r2SCAN meta-GGA run on Nb3WAl2C2 in P3m1, B substituting for C (next to 6 Nb), 1 in 8 finished: substitution energy = 0.39 eV
r²SCAN+D4 run on monoclinic CdCu2SiS3Te in Cm, arsenic atom occupying a sulfur lattice site (site 1 of 2), 1 in 12 finished: substitution energy = 1.69 eV
HSE06 hybrid DFT run on rhombohedral HfGe2Si3N8 in R-3m, indium atom occupying a silicon lattice site, 1 in 6 (remark: doubtful: it includes the strain energy of another functional's geometry) finished: substitution energy = 5.88 eV
HSE06 hybrid DFT run on orthorhombic HgCd3Se2Te2 in Cmm2, antimony atom occupying a tellurium lattice site, 1 in 8 (remark: doubtful) finished: substitution energy = 1.96 eV
r2SCAN meta-GGA run on antiferrodistortive strontium titanium trioxide, lithium atom occupying a titanium lattice site, 1 in 8 finished: substitution energy = 10.67 eV
r²SCAN+D3(BJ) run on vanadium aluminium carbide MAX phase, chlorine atom occupying a carbon lattice site, 1 in 8 finished: substitution energy = 3.54 eV
MS-B86bl run on A15 Nb3Sn in Pm-3n, Sr substituting for Nb, 1 in 24 (remark: doubtful: it includes the strain energy of another functional's geometry) finished: substitution energy = 3.37 eV
HSE06 hybrid DFT run on orthorhombic GaInMgO4 in Imma, germanium atom occupying an indium lattice site, 1 in 4 (remark: doubtful: it includes the strain energy of another functional's geometry) finished: substitution energy = 1.49 eV
HSE06 hybrid DFT run on monoclinic ordered PbS0.2Te0.8 in C2/m, bismuth atom occupying a lead lattice site (next to 6 Te), 1 in 15 finished: substitution energy = 1.16 eV
BEEF-vdW run on A15 CoV3, platinum atom occupying a cobalt lattice site, 1 in 8 finished: substitution energy = -0.79 eV
SevenNet-l3i5 (machine-learned potential) run on Fe3Al in Fm-3m, Mn substituting for Al, 1 in 8 finished: substitution energy = 0.94 eV
DFT (PBEsol) run on cubic AlAu2Ti in Fm-3m, silver atom occupying a gold lattice site, 1 in 16 finished: substitution energy = 0.52 eV
optB88-vdW run on orthorhombic PtHfSi in Pnma, gallium atom occupying a silicon lattice site, 1 in 8 (remark: doubtful: it includes the strain energy of another functional's geometry) finished: substitution energy = 0.59 eV
MACE-MPA-0 (machine-learned potential) run on tetragonal MgRb3H5 in I4/mcm, zinc atom occupying a magnesium lattice site, 1 in 4 finished: substitution energy = -0.14 eV
DFT-LDA run on Ag5Al7 in P2/m, Si substituting for Al (next to 7 Ag and 5 Al), 1 in 14 (remark: doubtful: it includes the strain energy of another functional's geometry) finished: substitution energy = 0.66 eV
PET-OMat-S (machine-learned potential) run on Mn3Fe3Ni in R3m, Ru substituting for Fe (next to 6 Fe, 5 Mn and 3 Ni), 1 in 12 finished: substitution energy = 0.22 eV
r2SCAN meta-GGA run on trigonal Mo3HfSe2Te6 in P3m1, bismuth atom occupying a tellurium lattice site (site 5 of 6), 1 in 24 (remark: doubtful: it includes the strain energy of another functional's geometry) finished: substitution energy = 1.57 eV
HSE06 hybrid DFT run on trigonal Al6Cu2AgNi in P3m1, iron atom occupying a nickel lattice site, 1 in 4 finished: substitution energy = 1.45 eV
MS0 run on rhombohedral Zr3O in R-3c, sulfur atom occupying an oxygen lattice site, 1 in 8 (remark: doubtful: it includes the strain energy of another functional's geometry) finished: substitution energy = 3.19 eV
DFT (PBEsol) run on cubic NiAuSb in F-43m, silver atom occupying a gold lattice site, 1 in 8 finished: substitution energy = 0.14 eV
r²SCAN+SOC run on tetragonal ZnAu3Sc2Mg2 in P-4m2, indium atom occupying a magnesium lattice site, 1 in 8 (remark: doubtful: it includes the strain energy of another functional's geometry) finished: substitution energy = 0.21 eV
r2SCAN meta-GGA run on triclinic AlIn5As2Sb4 in P1, tellurium atom occupying an antimony lattice site (site 2 of 4), 1 in 12 (remark: doubtful: the k-mesh, or the interpolation on it, may be too coarse) finished: substitution energy = -0.09 eV
SCAN+rVV10 run on GeSiC in I-4m2, P substituting for Si, 1 in 10 (remark: doubtful: it includes the strain energy of another functional's geometry) finished: substitution energy = 1.06 eV
HSE06 hybrid DFT run on aluminium nitride (AlN), vanadium atom occupying an aluminum lattice site, 1 in 36 (remark: doubtful: it includes the strain energy of another functional's geometry) finished: substitution energy = 1.36 eV
PET-OMat-S (machine-learned potential) run on tetragonal Al3Mn in I4/mmm, zinc atom occupying an aluminum lattice site (site 1 of 2), 1 in 27 finished: substitution energy = 0.11 eV
r²SCAN+SOC run on beta-niobium hemicarbide, boron atom occupying a carbon lattice site (site 2 of 2), 1 in 9 finished: substitution energy = 0.97 eV
r2SCAN meta-GGA run on orthorhombic Si7GeSn6 in Imm2, magnesium atom occupying a tin lattice site (site 6 of 6), 1 in 12 (remark: doubtful) finished: substitution energy = 1.38 eV
HSE06 hybrid DFT run on monoclinic NbBiBa2O6 in C2/m, zinc atom occupying a bismuth lattice site, 1 in 4 (remark: doubtful: it includes the strain energy of another functional's geometry) finished: substitution energy = 0.13 eV
optPBE-vdW run on monoclinic Ga6PdRu5 in C2/m, lead atom occupying a gallium lattice site (next to 6 Ga, 1 Pd and 7 Ru), 1 in 12 (remark: doubtful: it includes the strain energy of another functional's geometry) finished: substitution energy = 2.16 eV
rVV10 run on triclinic MoSCl3 in P-1, oxygen atom occupying a chlorine lattice site (site 2 of 3), 1 in 24 finished: substitution energy = -0.73 eV
DFT (PBEsol) run on monoclinic Cr3N2 in C2/m, carbon atom occupying a nitrogen lattice site (site 2 of 3), 1 in 18 finished: substitution energy = 0.97 eV
r2SCAN meta-GGA run on ScFe4P2 in P42/mnm, Ru substituting for Fe, 1 in 16 finished: substitution energy = -0.08 eV